Calculated properties

At the r2SCAN+rVV10 level, one Sr atom on free-standing monolayer 1H-MoS2 with a 21.8° tilt boundary of pentagons and heptagons, with S-S bonds (where it lands) (remark: the spin state depends on the k-mesh) shows a Hirshfeld moment of Sr of 0.00 μB and a net spin moment of 2 μB.